PBEsol gives the (110) facet of tetrataenite (NiFe) (t_film = 7.0 Å) a surface energy of 2.8 J/m².
SevenNet-0 (machine-learned potential) predicts that the (001) facet of rocksalt indium nitride (space group Fm-3m) (t_film = 16.3 Å) has a surface energy of 0.2 J/m².
WC gives the (11-20) facet of In3Al2P3As2 (space group R3m) (t_film = 8.3 Å) (remark: doubtful: it includes the strain energy of another functional's geometry) a surface energy of 0.7 J/m².
PBEsol predicts that the (010) facet of PbZnS2 (space group Cm) (t_film = 3.7 Å) has a surface energy of 0.1 J/m².
r²SCAN predicts that the (001) facet of Ti2NbN3 (space group I4/mmm) (t_film = 19.2 Å) (remark: doubtful: it includes the strain energy of another functional's geometry) has a surface energy of 1.5 J/m².
LDA gives the (100) facet of Y2Sc2InN5 (space group C2/m) (t_film = 19.1 Å) (remark: doubtful: it includes the strain energy of another functional's geometry) a surface energy of 3.2 J/m².
PBE predicts that the (11-20) surface of SnPbSi6 (space group R3m) (8.2 Å film) has a surface energy of 0.7 J/m².
MEAM (force field) predicts that the (001) facet of rocksalt aluminum nitride (t_film = 6.1 Å) has a surface energy of 1.6 J/m².
RPBE gives the (10-10) facet of NaBaBi (space group P-62m) (t_film = 22.3 Å) (remark: doubtful: it includes the strain energy of another functional's geometry) a surface energy of 0.4 J/m².
PW91 predicts that the (110) facet of CsKTe3 (space group Cmc2_1) (t_film = 6.9 Å) (remark: doubtful: it includes the strain energy of another functional's geometry) has a surface energy of 0.2 J/m².
optB88-vdW predicts that the (100) facet of Ag2ZnSiSe4 (space group I-4) (t_film = 6.0 Å) (remark: doubtful: it includes the strain energy of another functional's geometry) has a surface energy of 0.6 J/m².
LDA gives the (110) facet of niobium carbide (NbC) (space group F-43m) (t_film = 8.6 Å) a surface energy of 2.4 J/m². Experiment gives NbC (Fm-3m) a mean surface energy of 2.35 J/m².
PBEsol predicts that the (010) surface of GaAl3S6 (space group Cm) (3.6 Å film) has a surface energy of 0.5 J/m².
PBEsol gives the (110) surface of NbNi2Al (space group Fm-3m) (6.3 Å film) a surface energy of 2.2 J/m².
PBE predicts that the (001) surface of α-Sr2VO4 (space group I4/mmm) (12.6 Å film) (remark: doubtful: it includes the strain energy of another functional's geometry) has a surface energy of 0.6 J/m².
revPBE gives the (110) surface of Cu (space group Fm-3m) (3.8 Å film) a surface energy of 1.8 J/m². When Cu (Fm-3m) is measured, the mean surface energy is 1.67 J/m².
PBEsol predicts that the (110) surface of RuIrZnSn (space group P4mm) (8.8 Å film) has a surface energy of 1.6 J/m².
r²SCAN predicts that the (110) surface of half-Heusler TiCoSb (space group F-43m) (12.5 Å film) has a surface energy of 1.9 J/m².
MACE-MPA-0 (machine-learned potential) gives the (11-20) facet of Ce2NiSi3 (space group P-6m2) (t_film = 8.1 Å) a surface energy of 1.3 J/m².
PBEsol gives the (100) facet of body-centered tetragonal indium (t_film = 5.0 Å) a surface energy of 0.6 J/m². When In (I4/mmm) is measured, the mean surface energy is 0.6 J/m².
optB88-vdW gives the (11-20) facet of B2NP (space group R3m) (t_film = 4.4 Å) (remark: doubtful: it includes the strain energy of another functional's geometry) a surface energy of 1.2 J/m².
PET-OMat-S (machine-learned potential) gives the (100) facet of B27 titanium monosilicide (t_film = 6.5 Å) a surface energy of 2.3 J/m².
WC predicts that the (110) facet of antifluorite lithium sulfide (t_film = 6.1 Å) (remark: doubtful: it includes the strain energy of another functional's geometry) has a surface energy of 0.6 J/m².
PBE gives the (010) facet of Ga2AlAsSb2 (space group Imm2) (t_film = 8.5 Å) (remark: doubtful: it includes the strain energy of another functional's geometry) a surface energy of 0.5 J/m².
PBEsol predicts that the (110) facet of Cr3MnGaAl (space group P4mm) (t_film = 8.2 Å) (remark: doubtful) has a surface energy of 2.3 J/m².
LDA gives the (11-20) facet of NiPt (space group R-3m) (t_film = 9.3 Å) a surface energy of 2.6 J/m².
WC gives the (100) facet of Hf4CN2 (space group I4/mmm) (t_film = 11.2 Å) (remark: doubtful: it includes the strain energy of another functional's geometry) a surface energy of 1.9 J/m².
PBEsol predicts that the (100) facet of tetragonal germanium dioxide (t_film = 8.9 Å) has a surface energy of 1.1 J/m².
PET-OMAD-S (machine-learned potential) predicts that the (010) facet of Ca2In (space group Pnma) (t_film = 8.0 Å) has a surface energy of 0.6 J/m².
EAM (force field) gives the (10-10) facet of Co3Cu3Al2 (space group R-3m) (t_film = 3.5 Å) a surface energy of 1.8 J/m².
r2SCAN+rVV10 gives the (110) facet of rutile titanium dioxide (t_film = 9.7 Å) a surface energy of 1.2 J/m². Measurements on TiO2 (rutile, P42/mnm) find a mean surface energy of 2.2 J/m² (anhydrous surface).
PBE gives the (001) facet of fcc nickel (t_film = 8.8 Å) a surface energy of 2.2 J/m². Measurements on Ni (Fm-3m) find a mean surface energy of 1.73 J/m².